Simulation summary

Formula  Symmetry  Case  Theory  Remark  Result  measured
YLuSc2O6  R3  -  hybrid DFT (HSE06)  -  computed max. energy gap near EF 6.314 eV; computed ε(lowest unoccupied) − ε(highest occupied) 6.314 eV  -
Mg5Zr3Ta  Imm2  -  DFT (PBEsol)  -  polycrystalline longitudinal sound velocity 4.587 km/s; transverse elastic wave velocity in the polycrystal 2.564 km/s; Debye characteristic temperature from elastic data 305.6 K  -
HfNb2Mo8  C2/m  (001) slab, 13.7 Å film  DFT (r2SCAN)  -  ⟨dNN⟩ 2.664 angstrom; slab thickness d between the centres of the outermost atoms 12.78 angstrom; smallest interatomic separation 2.483 angstrom  -
NaAg2Cl3  I4/mmm  -  DFT (r2SCAN)  -  volume per atom 21.5 Å³/atom  -
Mg3BN3  P63/mmc  W substituting for Mg (3-fold site), 1 in 24  DFT (r2SCAN)  -  unit cell dimension a 3.567 angstrom; c 15.66 angstrom; mean dopant–neighbour distance over the 3 closest atoms 2.041 angstrom; relative change in volume per atom -0.349 %  -
gallium fluoride (GaF3)  R-3m  -  hybrid DFT (HSE06)  -  effective mass of electrons 0.41 m₀  -
Ca4ZnO5  I4  -  DFT (PBEsol)  -  elastic stiffness c33 183.3 GPa; elastic stiffness c44 70.93 GPa; Poisson's ratio from the Hill-averaged bulk and shear moduli 0.257; polycrystalline longitudinal sound velocity 7.176 km/s; transverse elastic wave velocity in the polycrystal 4.106 km/s; Debye characteristic temperature from elastic data 580.3 K  -
GeSi11C2  Cm  neutral Si-on-C antisite (site 2 of 2), 28-atom cell  DFT (r2SCAN)  -  mean outward displacement of first-shell atoms from the defect site 0.291 angstrom; largest host-atom relaxation distance 0.345 angstrom  -
KH3Cu2S2O10  C2/m  Au substituting for Cu, 1 in 4  WC  doubtful: it includes the strain energy of another functional's geometry  substitutional energy 2.14 eV  -
Ru4IrNiAl6  P4mm  neutral Ru vacancy (site 3 of 4), 48-atom cell  DFT (PBEsol)  -  average DOS within approximately ±0.4 eV of the Fermi level 0.518 states/eV per atom  -
ZrNi2Si  -  thin (10-10)-oriented layer, about 10 Å thick (on the ordered crystal's own axes), with Pd for the outermost Ni  DFT (PBEsol)  -  workfunction 3.84 eV  -
ordered Hf0.25Zr0.75O2  I-42m  neutral native hafnium interstitial, 24-atom cell  DFT (r2SCAN)  -  median ħω of optical transitions 2.073 eV  -
Zr4Zn3Al  P4/mmm  (110) surface, 4.3 Å film  hybrid DFT (HSE06)  -  average DOS within approximately ±0.2 eV of the Fermi level 0.855 states/eV per atom  -
Cu4Al  I4/m  (110) slab, 12.2 Å film  hybrid DFT (HSE06)  -  average DOS within approximately ±0.2 eV of the Fermi level 0.242 states/eV per atom  -
PbFe2P4O14  P-1  -  optB88-vdW  not the ground state  highest spin magnetic moment among all atomic sites 4.075 Bohr magnetons  -
wadsleyite (magnesium orthosilicate)  Imma  -  DD-r2SCANH  -  computed max. energy gap near EF 8.817 eV; computed ε(lowest unoccupied) − ε(highest occupied) 8.817 eV  Mg2SiO4 (forsterite, olivine, Pnma): band gap = 8.8 eV (approximate)
MgRhSi2  Cmcm  (010) surface, 13.4 Å film  HSE12s  -  workfunction 3.73 eV  -
AgAl3As2Se2  P-4m2  -  DFT (LDA)  -  E_f -0.53 eV per atom  -
BaCu2P2  P4/nmm  (100) slab, 8.5 Å film  r2SCAN+D3(BJ)  -  surface formation energy 1.01 J m⁻²  -
InCu3Ga4O8  Pmm2  neutral indium antisite on the gallium site (site 1 of 2), 32-atom cell, from the pure elements  DFT (LDA)  doubtful: it includes the strain energy of another functional's geometry  energy of formation 1.48 eV  -
Sr2AlBiO6  I4/m  neutral vacancy on the oxygen sublattice (6-fold site), 30-atom cell  hybrid DFT (HSE06)  -  computed max. energy gap near EF 0.966 eV; computed ε(lowest unoccupied) − ε(highest occupied) 0.905 eV  -
Ir4BiSb3Se4  R3  -  hybrid DFT (HSE06)  -  density 11.46 g/cc; ⟨dNN⟩ 2.560 angstrom; unit cell dimension a 8.820 angstrom; c 10.70 angstrom; mean Bi–neighbor distance (4 nearest neighbors) 2.668 angstrom; mean Sb–neighbor distance (4 nearest neighbors) 2.610 angstrom  -
AuAl  P4/nmm  (001) surface, 15.8 Å film  PET-MAD-S 1.6 (machine-learned potential)  -  surface formation energy 0.71 J m⁻²  -
Cu2ZnSiSe4  Pmn21  Ni substituting for Cu, 1 in 8  DFT (PBEsol)  -  computed ε(lowest unoccupied) − ε(highest occupied) 0.000 eV  -